Simulation summary

r2SCAN+rVV10 run on interstitial H near the interface of amorphous HfO2 on monolayer WSe2, 0.3 Å into the monolayer WSe2 from interface 1, bonded to 1 O at charge +1, bonded to 1 Hf at charge -1 (remark: one site in one model; one charge is only metastable; its depth differs with its charge; the same calculation in HSE06 missed its lab check) finished: thermodynamic charge transition level ε(+1/0) relative to the valence band maximum of monolayer WSe2 = 2.22 eV, thermodynamic charge transition level ε(0/-1) relative to the valence band maximum of monolayer WSe2 = -0.17 eV